Computed values

At the HSEsol level, Ti2Ag (I4/mmm) shows an average DOS within approximately ±0.4 eV of the Fermi level of 0.417 states/eV per atom.